First-principles data

| Crystal | Space group | System | Theory | Remark | Result |
|---|---|---|---|---|---|
| FO₄PV | P1̄, triclinic | - | PBE0-1/3 | - | calculated E_LUMO − E_HOMO 4.670 eV; maximum local spin moment 0.871 Bohr magnetons |
| Rb₂PdI₆ (rubidium hexaiodopalladate(IV)) | I4/m, tetragonal | neutral antisite iodine on the palladium sublattice, 36-atom cell | r2SCAN meta-GGA | doubtful: the moment doesn't fit the electron count, so bands are partly filled on this k-mesh | calculated E_LUMO − E_HOMO 0.000 eV |
| HfNb₃O₆ | R3̄, rhombohedral | bromine incorporated on the oxygen sublattice (3-fold site), 1 in 24 | r2SCAN meta-GGA | - | calculated E_LUMO − E_HOMO 0.305 eV |
| chalcopyrite cadmium germanium diarsenide | I4̄2d, tetragonal | selenium incorporated on the germanium sublattice, 25% Se | HSE06 hybrid DFT | - | calculated E_LUMO − E_HOMO 0.000 eV |
| Cu3N | Pm-3m | Sn substituting for Cu, 1 in 24 | r2SCAN meta-GGA | - | calculated E_LUMO − E_HOMO 0.000 eV |
| stannite copper cadmium germanium selenide | - | bismuth incorporated on the selenium sublattice, 1 in 16 | DFT (PBEsol) | - | calculated E_LUMO − E_HOMO 0.000 eV |
| Ge₂N₈Si₃Zr | Imm2, orthorhombic | arsenic incorporated on the nitrogen sublattice (next to 1 Ge and 3 Si), 1 in 16 | DFT-LDA | - | calculated E_LUMO − E_HOMO 0.178 eV |
| CdS₂₀Te₁₂Zn₃₁ | P3m1, trigonal | - | optB88-vdW | - | calculated E_LUMO − E_HOMO 0.110 eV |
| ordered Cd₀.₅Hg₀.₅Te | Pm, monoclinic | aluminum incorporated on the mercury sublattice (site 1 of 3), 1 in 6 | r²SCAN+SOC | - | calculated E_LUMO − E_HOMO 0.000 eV |
| CaTiO₃ (calcium titanium trioxide) | Imma, orthorhombic | nitrogen incorporated on the oxygen sublattice (4-fold site), 1 in 24 | PBE0 | - | calculated E_LUMO − E_HOMO 2.749 eV; total magnetic moment per cell 1 Bohr magnetons; maximum local spin moment 0.666 Bohr magnetons |
| Ag3AsS4 | Pmn21 | - | TASK | - | calculated E_LUMO − E_HOMO 1.337 eV |
| KAgF6 | R-3m | Hg substituting for Ag, 1 in 4 | DSH | - | calculated E_LUMO − E_HOMO 0.000 eV; total magnetic moment per cell 1 Bohr magnetons; maximum local spin moment 0.198 Bohr magnetons |
| N₇Nb₄Ta₃ | P3m1, trigonal | bismuth incorporated on the tantalum sublattice (site 3 of 3), 11.1% Bi | r²SCAN+rVV10 | - | calculated E_LUMO − E_HOMO 0.000 eV |
| As₃GaIn₅Sb₃ | P3m1, trigonal | neutral indium vacancy (site 4 of 5), 36-atom cell | r²SCANh | - | calculated E_LUMO − E_HOMO 0.000 eV; maximum local spin moment 0.114 Bohr magnetons |
| Mo₂ReTe₈V | Imm2, orthorhombic | neutral native molybdenum interstitial, 24-atom cell | HSE06 hybrid DFT | doubtful: the moment doesn't fit the electron count, so bands are partly filled on this k-mesh | calculated E_LUMO − E_HOMO 0.000 eV; total magnetic moment per cell 1 Bohr magnetons; maximum local spin moment 1.552 Bohr magnetons |
| Pb7SnS8 | P4/mmm | neutral S-on-Pb antisite (site 4 of 4), 32-atom cell | PBEsol0 | doubtful: the moment doesn't fit the electron count, so bands are partly filled on this k-mesh | calculated E_LUMO − E_HOMO 0.000 eV; total magnetic moment per cell 2.737 Bohr magnetons; maximum local spin moment 1.130 Bohr magnetons |
| InSbTe2 | P4/mmm | - | HSE06 hybrid DFT | - | calculated E_LUMO − E_HOMO 0.000 eV |
| Sn4GeS4Se | Cm | Al substituting for Sn (site 1 of 4), 1 in 12 | HSE06 hybrid DFT | - | calculated E_LUMO − E_HOMO 0.000 eV |
| CuGaRhTa | F4̄3m, cubic | neutral antisite gallium on the copper sublattice, 32-atom cell | HSE06 hybrid DFT | - | calculated E_LUMO − E_HOMO 0.000 eV |
| YInO₃ (yttrium indate) | P6₃cm, hexagonal | calcium incorporated on the yttrium sublattice (site 2 of 2), 1 in 6 | DD-RSH-CAM | - | calculated E_LUMO − E_HOMO 0.000 eV; total magnetic moment per cell 1 Bohr magnetons; maximum local spin moment 0.146 Bohr magnetons |
| Sn2Ge11Si3 | Pm | Al substituting for Ge (site 1 of 11), 4.55% Al | r²SCAN+SOC | - | calculated E_LUMO − E_HOMO 0.000 eV |
| AlAs₅B₂Ga₂ | Cm, monoclinic | germanium incorporated on the boron sublattice (site 1 of 2), 1 in 12 | r2SCAN meta-GGA | - | calculated E_LUMO − E_HOMO 0.000 eV |
| fergusonite lutetium orthotantalate | C2/c, monoclinic | lithium incorporated on the tantalum sublattice, 1 in 4 | CAM-B3LYP | - | calculated E_LUMO − E_HOMO 5.609 eV; total magnetic moment per cell 4 Bohr magnetons; maximum local spin moment 0.808 Bohr magnetons |
| Ag₂BiO₃ | Pnn2, orthorhombic | - | HSE06 hybrid DFT | - | calculated E_LUMO − E_HOMO 1.603 eV |